[ωB97M-V/SMD//B3LYP-D4] first transition state of Sn-O bond breaking in the wet etching of SnO2 by aqueous HF2⁻ (cluster model Sn(OH)2F-OSn(OH)3), 3 further explicit waters, etchant at 1 mol/L, a path on which the metal first binds the new group; at this point: Sn-F forms and H transfer: Wiberg bond order between the central Sn and the leaving O = 0.41, IAO charge on the central Sn atom = 2.01 e, IAO atomic charge on the departing O atom = -0.86 e, Sn-F Wiberg bond order (forming bond) = 0.04
[ωB97M-V/SMD//B3LYP-D4] transition structure of aqueous-phase Sn-O bond cleavage in SnF3-OSn(OH)3, a cluster representing SnO2, by OH⁻, 3 further explicit waters, etchant at 1 mol/L, hydrolysis; at this point: Sn-O breaks: Wiberg bond order between the central Sn and the leaving O = 0.03, IAO charge on the central Sn atom = 2.10 e, IAO atomic charge on the departing O atom = -0.96 e